Computed values

* (10-11) grain-boundary interface in ruthenium: r2SCAN (CP2K, on a learned potential's structure) resistance-area product 0.271 fΩ m²